Task: estimate the DFT-r2SCAN result for Na2ScBiSe2S2 (space group P2/m) (+0.5% biaxial strain in the (001) plane).
Answer: strong-absorption onset (α = 10 μm⁻¹) 2.650 eV, reflectance (589 nm) 27.53 %, n(589 nm) 3.208, imaginary part of the refractive index at 589 nm 0.001, n(193 nm) 0.822 and imaginary part of the refractive index at 193 nm 1.602

Task: estimate the DFT (LDA) result for magnesium acetylide (space group P4₂/mnm, #136) (+0.8% (001) biaxial strain).
Answer: strong-absorption onset (α = 10 μm⁻¹) 4.510 eV, reflectance (589 nm) 15.94 %, n(589 nm) 2.329, imaginary part of the refractive index at 589 nm 0.000, n(193 nm) 1.712 and imaginary part of the refractive index at 193 nm 2.055

Q: What does DFT-r2SCAN give for CaZnCdSeO₆ (space group R3, #146) (remark: doubtful: the cells may differ in a second way, such as a distortion that only some of them made, so their differences needn't come from the stated change)?
A: The strong-absorption onset (α = 10 μm⁻¹) is 3.695 eV.

Task: estimate the DFT-r2SCAN result for Ga₄AlP₂As₃ (space group Imm2, #44) (-1.2% (010) biaxial strain).
Answer: strong-absorption onset (α = 10 μm⁻¹) 2.618 eV, reflectance (589 nm) 32.34 %, n(589 nm) 3.635, n(193 nm) 1.500 and imaginary part of the refractive index at 193 nm 2.914

Task: estimate the DFT-r2SCAN result for BeZn₃TeS₃ (space group Amm2, #38).
Answer: strong-absorption onset (α = 10 μm⁻¹) 3.807 eV, reflectance (589 nm) 20.21 %, n(589 nm) 2.634, imaginary part of the refractive index at 589 nm 0.013, n(193 nm) 2.567 and imaginary part of the refractive index at 193 nm 2.449

In the lab, Al2SiO5 (andalusite, Pnnm) at ambient pressure shows a refractive index of 1.638 (at 589 nm, mean refractive index).
Q: What does DFT-r2SCAN give for Al2SiO5 (space group Pnnm) (at 16 GPa)?
A: The strong-absorption onset (α = 10 μm⁻¹) is 8.639 eV, the reflectance (589 nm) is 5.692 %, the n(589 nm) is 1.627, the imaginary part of the refractive index at 589 nm is 0.000, the n(193 nm) is 1.782 and the imaginary part of the refractive index at 193 nm is 0.016.

As measured, unstrained AgGaSe2 (chalcopyrite, I-42d) has a refractive index of 2.8.
Q: What does DFT-HSE06 give for chalcopyrite AGSe (space group I-42d, #122) (sheared by +1.12% between the [001] and [110] axes)?
A: The strong-absorption onset (α = 10 μm⁻¹) is 2.976 eV, the reflectance (589 nm) is 22.36 %, the n(589 nm) is 2.774, the imaginary part of the refractive index at 589 nm is 0.217, the n(193 nm) is 2.261 and the imaginary part of the refractive index at 193 nm is 1.487.

In experiments on unstrained Al4CO4 (orthorhombic), the refractive index is 1.985 (at 589 nm, least principal value).
Task: estimate the DFT-HSE06 result for Al4CO4 (space group Cmc21) (+2.25% shear strain between [010] and [100]).
Answer: strong-absorption onset (α = 10 μm⁻¹) 6.327 eV, reflectance (589 nm) 7.229 %, n(589 nm) 1.736, imaginary part of the refractive index at 589 nm 0.000, n(193 nm) 2.102 and imaginary part of the refractive index at 193 nm 0.161

Q: What does evGW@r2SCAN give for germane (space group P2₁2₁2₁, #19)?
A: The strong-absorption onset (α = 10 μm⁻¹) is 10.43 eV, the reflectance (589 nm) is 3.909 %, the n(589 nm) is 1.493, the imaginary part of the refractive index at 589 nm is 0.000, the n(193 nm) is 1.608 and the imaginary part of the refractive index at 193 nm is 0.000.

Q: What does DFT-PBEsol give for Ba2In2O5 (space group Ima2)?
A: The strong-absorption onset (α = 10 μm⁻¹) is 3.011 eV, the reflectance (589 nm) is 17.06 %, the n(589 nm) is 2.379, the imaginary part of the refractive index at 589 nm is 0.236, the n(193 nm) is 2.250 and the imaginary part of the refractive index at 193 nm is 1.073.

Task: estimate the B3PW91 result for In₂GaAlN₄ (space group Amm2, #38) (-1% uniaxial deformation along [100]).
Answer: strong-absorption onset (α = 10 μm⁻¹) 3.289 eV, reflectance (589 nm) 17.90 %, n(589 nm) 2.467, imaginary part of the refractive index at 589 nm 0.003, n(193 nm) 2.613 and imaginary part of the refractive index at 193 nm 0.731

Task: estimate the DFT-r2SCAN result for Ba3Lu2Se6 (space group I4/mmm).
Answer: strong-absorption onset (α = 10 μm⁻¹) 3.094 eV, reflectance (589 nm) 20.22 %, n(589 nm) 2.634, imaginary part of the refractive index at 589 nm 0.017, n(193 nm) 1.949 and imaginary part of the refractive index at 193 nm 1.545

Q: What does DFT-PBEsol give for InAl₃As₃P (space group Amm2, #38)?
A: The strong-absorption onset (α = 10 μm⁻¹) is 2.343 eV, the reflectance (589 nm) is 35.44 %, the n(589 nm) is 3.923, the imaginary part of the refractive index at 589 nm is 0.263, the n(193 nm) is 1.122 and the imaginary part of the refractive index at 193 nm is 2.555.

Task: estimate the DFT-PBEsol result for CsAlSe2O8 (space group P-3m1) (at 8 GPa).
Answer: strong-absorption onset (α = 10 μm⁻¹) 4.604 eV, reflectance (589 nm) 9.024 %, n(589 nm) 1.859, imaginary part of the refractive index at 589 nm 0.000, n(193 nm) 1.827 and imaginary part of the refractive index at 193 nm 0.354

Q: What does HSEsol give for Ge₂TeS₃ (space group C2, #5)?
A: The strong-absorption onset (α = 10 μm⁻¹) is 3.090 eV, the reflectance (589 nm) is 21.18 %, the n(589 nm) is 2.705, the imaginary part of the refractive index at 589 nm is 0.000, the n(193 nm) is 2.030 and the imaginary part of the refractive index at 193 nm is 1.865.

Q: What does DFT-PBEsol give for Zn₂Cd₂SSe₂Te (space group Amm2, #38)?
A: The strong-absorption onset (α = 10 μm⁻¹) is 2.409 eV, the reflectance (589 nm) is 26.76 %, the n(589 nm) is 3.119, the imaginary part of the refractive index at 589 nm is 0.261, the n(193 nm) is 2.054 and the imaginary part of the refractive index at 193 nm is 2.081.

Q: What does AK13 give for ScAg₂BiS₄ (space group P2/m, #10)?
A: The strong-absorption onset (α = 10 μm⁻¹) is 2.233 eV, the reflectance (589 nm) is 36.20 %, the n(589 nm) is 4.005, the imaginary part of the refractive index at 589 nm is 0.244, the n(193 nm) is 1.312 and the imaginary part of the refractive index at 193 nm is 1.404.

Task: estimate the WC result for RbLiGeF6 (space group P312).
Answer: strong-absorption onset (α = 10 μm⁻¹) 6.979 eV, reflectance (589 nm) 2.971 %, n(589 nm) 1.417, imaginary part of the refractive index at 589 nm 0.000, n(193 nm) 1.604 and imaginary part of the refractive index at 193 nm 0.006

When HgO (Pnma) is measured, the refractive index is 2.37 (yellow).
Task: estimate the DD-r2SCANH result for montroydite (mercury(II) oxide) (space group Pnma, #62).
Answer: strong-absorption onset (α = 10 μm⁻¹) 3.674 eV, reflectance (589 nm) 16.95 %, n(589 nm) 2.400, imaginary part of the refractive index at 589 nm 0.000, n(193 nm) 2.262 and imaginary part of the refractive index at 193 nm 1.325

Q: What does DFT-r2SCAN give for InNbP₂O₈ (space group C2/m, #12) (at p = 9 GPa)?
A: The strong-absorption onset (α = 10 μm⁻¹) is 0.785 eV, the n(193 nm) is 1.670 and the imaginary part of the refractive index at 193 nm is 0.750.

Q: What does DFT-r2SCAN give for wurtz-stannite Ag₂CdGeS₄?
A: The strong-absorption onset (α = 10 μm⁻¹) is 2.744 eV, the reflectance (589 nm) is 21.79 %, the n(589 nm) is 2.734, the n(193 nm) is 2.313 and the imaginary part of the refractive index at 193 nm is 1.554.

As measured, unstrained Lu2O3 (Ia-3) has a refractive index of 1.9.
Q: What does DFT-PBEsol give for lutetia (space group Cmcm, #63) (under biaxial strain of -3% in the (010) plane, other dimensions fixed)?
A: The strong-absorption onset (α = 10 μm⁻¹) is 3.753 eV, the reflectance (589 nm) is 16.48 %, the n(589 nm) is 2.367, the imaginary part of the refractive index at 589 nm is 0.000, the n(193 nm) is 2.709 and the imaginary part of the refractive index at 193 nm is 0.762.

Task: estimate the DFT-r2SCAN result for Li₂CdSiS₂Se₂ (space group Fmm2, #42).
Answer: strong-absorption onset (α = 10 μm⁻¹) 3.555 eV, reflectance (589 nm) 17.16 %, n(589 nm) 2.415, imaginary part of the refractive index at 589 nm 0.000, n(193 nm) 2.344 and imaginary part of the refractive index at 193 nm 1.319

Task: estimate the DFT-PBEsol result for Al₃BNP₃ (space group Cm, #8).
Answer: strong-absorption onset (α = 10 μm⁻¹) 2.334 eV, reflectance (589 nm) 32.67 %, n(589 nm) 3.637, imaginary part of the refractive index at 589 nm 0.324, n(193 nm) 1.746 and imaginary part of the refractive index at 193 nm 2.721

Q: What does mBJ give for LiNbCoAl (space group F-43m, #216)?
A: The strong-absorption onset (α = 10 μm⁻¹) is 1.169 eV, the reflectance (589 nm) is 69.90 %, the n(589 nm) is 5.332, the imaginary part of the refractive index at 589 nm is 5.547, the n(193 nm) is 1.653 and the imaginary part of the refractive index at 193 nm is 2.515.

Task: estimate the DFT-r2SCAN result for Pb₄GeS₅ (space group I4, #79) (-2.4% (001) biaxial strain).
Answer: strong-absorption onset (α = 10 μm⁻¹) 1.655 eV, reflectance (589 nm) 44.77 %, n(589 nm) 4.785, imaginary part of the refractive index at 589 nm 1.091, n(193 nm) 1.091 and imaginary part of the refractive index at 193 nm 1.873

In the lab, unstrained AgAlSe2 (chalcopyrite, I-42d) shows a refractive index of 2.47.
Q: What does r2SCAN0 give for chalcopyrite AgAlSe2 (space group I-42d) (+1.6% uniaxial strain along [110])?
A: The strong-absorption onset (α = 10 μm⁻¹) is 4.522 eV, the reflectance (589 nm) is 16.39 %, the n(589 nm) is 2.360, the imaginary part of the refractive index at 589 nm is 0.000, the n(193 nm) is 2.695 and the imaginary part of the refractive index at 193 nm is 1.303.

As measured, unstrained BaO (Fm-3m) has a refractive index of 1.98 (at 589 nm, made by fusion).
Q: What does DFT-r2SCAN give for NiAs-type barium oxide (-1.6% (11-20) biaxial strain)?
A: The strong-absorption onset (α = 10 μm⁻¹) is 4.120 eV, the reflectance (589 nm) is 13.46 %, the n(589 nm) is 2.159, the imaginary part of the refractive index at 589 nm is 0.000, the n(193 nm) is 2.284 and the imaginary part of the refractive index at 193 nm is 0.938.

Q: What does SCAN0 give for In2Ge2O5 (space group P-3m1)?
A: The strong-absorption onset (α = 10 μm⁻¹) is 3.103 eV, the reflectance (589 nm) is 23.12 %, the n(589 nm) is 2.851, the imaginary part of the refractive index at 589 nm is 0.059, the n(193 nm) is 2.478 and the imaginary part of the refractive index at 193 nm is 1.547.

Task: estimate the DFT-r2SCAN result for cesium hexachlororhenate (space group Fm-3m, #225).
Answer: strong-absorption onset (α = 10 μm⁻¹) 3.587 eV, reflectance (589 nm) 10.30 %, n(589 nm) 1.945, imaginary part of the refractive index at 589 nm 0.000, n(193 nm) 1.993 and imaginary part of the refractive index at 193 nm 0.284

Task: estimate the rev-vdW-DF2 result for PtN₂O₂ (space group R-3m, #166) (+2.4% [1-100] uniaxial strain, lateral dimensions fixed).
Answer: strong-absorption onset (α = 10 μm⁻¹) 2.061 eV, reflectance (589 nm) 30.60 %, n(589 nm) 3.355, imaginary part of the refractive index at 589 nm 0.611, n(193 nm) 1.496 and imaginary part of the refractive index at 193 nm 0.778

Task: estimate the DFT-HSE06 result for SrCa3Po4 (space group Pm-3m) (+1.5% biaxial strain in the (110) plane).
Answer: strong-absorption onset (α = 10 μm⁻¹) 3.188 eV, reflectance (589 nm) 22.61 %, n(589 nm) 2.813, imaginary part of the refractive index at 589 nm 0.006, n(193 nm) 1.889 and imaginary part of the refractive index at 193 nm 2.246